Calculated properties

Q: What does r²SCAN+rVV10 give for trichloro(cyclopentadienyl)hafnium adsorbed on a full inhibitor layer of acetylacetone (enol) (bound by Hacac + NH2* → C5H7O2* + NH3; 3.4 per nm²) on amorphous Si3N4, surface groups: 4.3 NH2/nm² + 4.3 NH/nm² (cell footprint 1.16 nm²) (remark: not checked against measurements; one patch of a glass that a learned potential made; the slab has a lower form)?
A: The molecular adsorption energy (negative if bound) is -1.16 eV.

Task: estimate the optB88-vdW//r²SCAN+rVV10 result for H2 adsorbed on amorphous SiO2 substrate (OH density 4.1/nm²) after the tetrakis(dimethylamino)molybdenum precursor chemisorbs on O-H* and loses one ligand as dimethylamine to leave O-Mo(NMe2)3* (cell footprint 1.45 nm²) (remark: not checked against measurements; one patch of a glass that a learned potential made; the adsorbed molecule has a nearly broken bond; the slab has a lower form).
Answer: molecular adsorption energy (negative if bound) -0.09 eV

Q: What does optB88-vdW//r²SCAN+rVV10 give for 1,3-diisopropylimidazol-2-ylidene adsorbed on clean Ru(0001) surface (cell footprint 1.01 nm²) (remark: not checked against measurements; crowded by its periodic images)?
A: The molecular adsorption energy (negative if bound) is -2.68 eV.

Q: What does optB88-vdW//r²SCAN+rVV10 give for tricarbonyl(trimethylenemethane)ruthenium adsorbed on a full inhibitor layer of hexanethiol (bound by HexSH → C6H13S* + ½ H2; 6.1 per nm²) on clean Cu(111) surface (cell footprint 1.48 nm²) (remark: not checked against measurements)?
A: The molecular adsorption energy (negative if bound) is -0.37 eV.